Calculated properties

When Be2SnSiP4 in I-4 is calculated with G0W0@r2SCAN (with r2SCAN's spin-orbit coupling added), the theoretical min. direct gap (G0W0, incl. SOC) is 2.08 eV and the theoretical direct QP gap minus fundamental QP gap (G_0W_0, SOC included) is 0.22 eV.

When GaSi2P in R3m is calculated with G0W0@r2SCAN (with r2SCAN's spin-orbit coupling added), the theoretical min. direct gap (G0W0, incl. SOC) is 2.11 eV and the theoretical direct QP gap minus fundamental QP gap (G_0W_0, SOC included) is 0.48 eV.

When Sr2Ge in Fm-3m is calculated with G0W0@r2SCAN (with r2SCAN's spin-orbit coupling added), the theoretical min. direct gap (G0W0, incl. SOC) is 0.98 eV and the theoretical direct QP gap minus fundamental QP gap (G_0W_0, SOC included) is 0.00 eV.

We ran G0W0@r2SCAN (with r2SCAN's spin-orbit coupling added) on AgHgBeInTe4 in I-4 and found that its theoretical min. direct gap (G0W0, incl. SOC) is 0.86 eV and its theoretical direct QP gap minus fundamental QP gap (G_0W_0, SOC included) is 0.00 eV.